Calculations on orthorhombic LiCaSb in #62 with r²SCAN shifted to the HSE06 gap yield a theoretical onset energy in excess of the band gap Eg of 0.61 eV, an energy at which direct absorption first reaches 10 per micrometre of 2.45 eV, an α at 589 nm (direct transitions only) of 3.8 per μm and an ideal solar cell efficiency for a 0.5 μm thick absorber with direct absorption only of 17.3 %.